Calculated properties

cyclo[C(CHCH3)CHCHCHCHCH] adsorbed on Mo(111); rev-vdW-DF2; minimum bond length from adsorbed-species carbon to surface molybdenum 2.31 Å; minimum bond length from adsorbed-species hydrogen to surface molybdenum 2.15 Å; longest C-C bond length in the adsorbate 1.53 Å